Calculated properties

Formula & System & Method & Remark & Length of the new Al-N bond in the product [Å] & Length of the new Al-H bond in the product [Å] \\
\hline
InN(0001) with H background coverage around the reaction site & reaction AlCH3(g) + NH2* → NH(AlH(CH3))* (insertion in a surface bond) at a surface In atom, θ(H) = 3/4, H adsorbed on a neighbouring In atom, in-plane cell area 1.30 nm² & r2SCAN+rVV10 & the surface rearranged as it relaxed & 1.77 & 1.79 \\